Computed values

Compound	Case	Method	Remark	Mean bond length of NH bound to 2 cations (at the surface) [Å]	Mean Bader charge of NH bound to 2 cations (at the surface) [e]	Mean bond length of O bound to 2 cations (at the surface) [Å]	Mean Bader charge of O bound to 2 cations (at the surface) [e]	Mean bond length of O bound to 3 cations (at the surface) [Å]	Mean Bader charge of O bound to 3 cations (at the surface) [e]
slab model of the orthorhombic Pca21 ZrO2 (010) surface (free-standing, 6 cation layers)	polar axis along c, 1 O replaced by NH on each surface per 27 Å² cell	r²SCAN+rVV10	not checked against measurements	2.16	-1.17	2.04	-1.28	2.12	-1.34